First-principles data

Crystal; Case; Method; Remark; Defect formation energy at the lowest-energy site, q = +1 [eV]
interstitial H in amorphous In-Sn-O with an In/Sn atomic ratio of 5/1; realization no. 2 of the 155-atom cell, electron chemical potential at the CBM, atomic reference ½H₂; HSE06 (relaxed in HSE06); "a learned potential made the glass; not checked against measurements; corrected for the glass's own relaxation"; -1.80